DFT results

Ba6 Lu2 Mo3 O18 (R3̄m, no. 166) / r2SCAN shifted to the HSE06 gap / photon energy at which the direct absorption coefficient reaches 1 μm⁻¹ 3.39 eV / theoretical optical absorption onset relative to Eg 0.10 eV / photon energy at which the direct absorption coefficient reaches 10 μm⁻¹ 3.92 eV / direct optical absorption coefficient α at λ = 589 nm 0.00 per μm / limiting efficiency of a 0.5-micrometre-thick solar cell based on the direct absorption spectrum 1.6 %